triclinic Mn3F8 (space group P-1) by r2SCAN+U → theoretical density 3.80 g cm⁻³, energy above the convex hull of competing phases 35 meV/atom